DFT results

[HSE06 on r2SCAN geometries] a-InGaZnO4 (low density, 5.24 g/cc), O atom (neighbours Ga at 1.85 Å (which has 4 O), Zn at 1.94 Å (4 O), In at 2.15 Å (4 O); 2.47 Å from the defect) at an O vacancy (charge +2; the missing O was bonded to 1 In, 1 Ga and 1 Zn; nearest metals In at 2.3 Å, Zn at 2.4 Å, Ga at 2.8 Å, In at 3.1 Å and Ga at 3.4 Å) (remark: such values missed their lab check; a learned potential made the glass): nuclear quadrupole coupling constant C_Q of ¹⁷O = 4.93 MHz, electric field gradient asymmetry parameter = 0.66
[r2SCAN] amorphous oxide of In and Ga in the atomic ratio 2:1, O atom (bonded to 4 In; 3.34 Å from the defect) at an O vacancy holding one H (charge +1; as H on metal; the missing O was bonded to 2 In and 1 Ga; nearest metals In at 1.9 Å, In at 2.1 Å, Ga at 2.6 Å, Ga at 3.1 Å and Ga at 3.3 Å) (remark: such values missed their lab check; a learned potential made the glass): nuclear quadrupole coupling constant C_Q of ¹⁷O = -2.16 MHz, electric field gradient asymmetry parameter = 0.18
[r2SCAN] amorphous In-Ga-Zn-O (In:Ga:Zn = 4:1:1), O atom (bonded to 2 In and 1 Ga at 1.83 to 2.14 Å), defect-free, quenched sample 2 (remark: such values missed their lab check; a learned potential made the glass): nuclear quadrupole coupling constant C_Q of ¹⁷O = 4.70 MHz, electric field gradient asymmetry parameter = 0.83
[r2SCAN] amorphous oxide of In and Zn in the atomic ratio 1:3, O atom (bonded to 2 In and 2 Zn; 3.54 Å from the defect) at interstitial H (charge -1; as H on metal; nearest metals Zn at 1.7 Å, In at 1.9 Å, Zn at 2.6 Å, Zn at 2.8 Å and Zn at 3.2 Å) (remark: such values missed their lab check; a learned potential made the glass; usually not the lowest form at this charge): nuclear quadrupole coupling constant C_Q of ¹⁷O = -2.04 MHz, electric field gradient asymmetry parameter = 0.43
[LAK on r2SCAN geometries] amorphous In2O3, O atom (bonded to 4 In; 3.67 Å from the defect) at an O vacancy (charge +2; the missing O was bonded to 4 In; nearest metals In at 2.1 Å, In at 2.2 Å, In at 2.9 Å, In at 3.0 Å and In at 3.9 Å) (remark: such values missed their lab check; a learned potential made the glass): nuclear quadrupole coupling constant C_Q of ¹⁷O = 3.29 MHz
[LAK on r2SCAN geometries] non-crystalline Ga2O3, O atom (bonded to 3 Ga; 3.35 Å from the defect) at interstitial H (charge -1; as a hydroxyl; nearest metals Ga at 2.4 Å, Ga at 2.7 Å, Ga at 2.8 Å, Ga at 2.9 Å and Ga at 3.1 Å) (remark: such values missed their lab check; a learned potential made the glass; metals trap two of the electrons, and in HSE06 such forms are almost never as stable as charge +1): nuclear quadrupole coupling constant C_Q of ¹⁷O = 5.64 MHz
[r2SCAN] amorphous oxide of In and Zn in the atomic ratio 5:1, O atom (bonded to 3 In and 1 Zn; 2.74 Å from the defect) at an O vacancy (charge +2; the missing O was bonded to 3 In and 1 Zn; nearest metals Zn at 2.5 Å, In at 2.6 Å, In at 2.7 Å, In at 2.7 Å and In at 3.0 Å) (remark: such values missed their lab check; a learned potential made the glass): nuclear quadrupole coupling constant C_Q of ¹⁷O = 3.98 MHz, electric field gradient asymmetry parameter = 0.27
[r2SCAN] amorphous In-Ga-Zn-O (In:Ga:Zn = 3:1:2), O atom (bonded to 2 In and 1 Ga at 1.88 to 2.17 Å), defect-free, quenched sample 1 (remark: such values missed their lab check; a learned potential made the glass): nuclear quadrupole coupling constant C_Q of ¹⁷O = 4.85 MHz, electric field gradient asymmetry parameter = 0.56
[HSE06 on r2SCAN geometries] amorphous oxide of Ga and Zn in the atomic ratio 1:2, O atom (bonded to 1 Ga and 2 Zn; 3.28 Å from the defect) at an O vacancy holding two H (charge 0; as two H on metals; the missing O was bonded to 2 Ga and 1 Zn; nearest metals Ga at 1.8 Å, Zn at 2.0 Å, Zn at 2.5 Å, Zn at 2.6 Å and Zn at 3.5 Å) (remark: such values missed their lab check; a learned potential made the glass; includes a lasting rearrangement of the glass): nuclear quadrupole coupling constant C_Q of ¹⁷O = -4.31 MHz
[HSE06 on r2SCAN geometries] amorphous In-Ga-Zn-O (In:Ga:Zn = 2:1:2), O atom (bonded to 2 Ga and 1 Zn; to 1 In and 2 Ga without the defect; 3.18 Å from the defect) at an O vacancy holding one H (charge -1; as H on metal; the missing O was bonded to 2 In and 2 Zn; nearest metals In at 2.2 Å, In at 2.2 Å, Zn at 2.5 Å, Zn at 2.9 Å and Zn at 3.0 Å) (remark: such values missed their lab check; a learned potential made the glass; it may ionize in a larger cell; metals trap two of the electrons, and in HSE06 such forms are almost never as stable as charge +1; includes a lasting rearrangement of the glass): nuclear quadrupole coupling constant C_Q of ¹⁷O = 4.40 MHz
[r2SCAN] amorphous In-Ga-Zn-O (In:Ga:Zn = 1:1:2), O atom (bonded to 2 In and 2 Zn; to 2 In and 1 Zn without the defect; 3.27 Å from the defect) at an O vacancy (charge +2; the missing O was bonded to 1 In, 1 Ga and 2 Zn; nearest metals Zn at 2.4 Å, In at 2.4 Å, Zn at 2.6 Å, Ga at 2.8 Å and Ga at 3.6 Å) (remark: such values missed their lab check; a learned potential made the glass; includes a lasting rearrangement of the glass): nuclear quadrupole coupling constant C_Q of ¹⁷O = 3.68 MHz, electric field gradient asymmetry parameter = 0.46
[LAK on r2SCAN geometries] amorphous In-Ga-Zn oxide (In:Ga:Zn = 2:1:1), O atom (bonded to 2 In and 1 Ga; 2.65 Å from the defect) at interstitial H (charge -1; as H on metal; nearest metals Zn at 1.6 Å, In at 2.1 Å, Ga at 2.7 Å, Zn at 2.8 Å and In at 3.2 Å) (remark: such values missed their lab check; a learned potential made the glass; usually not the lowest form at this charge): nuclear quadrupole coupling constant C_Q of ¹⁷O = 3.41 MHz